Calculated properties

Task: estimate the hybrid DFT (HSE06) result for a Cu substitutional on Y in bixbyite yttrium(III) oxide (charge -1, spin 1/2, on the Y site with 6 O at a mean 2.28 Å, about C1 symmetry, nucleus: Y with 6 O at 2.24 to 2.37 Å, 3.33 Å from the atom with the most spin) (remark: hardly checked against measurements for such a metal; the isotropic part lacks core polarization).
Answer: isotropic ⁸⁹Y hyperfine coupling a 1.08 MHz and axial ⁸⁹Y hyperfine coupling b (A∥ = a + 2b) -0.17 MHz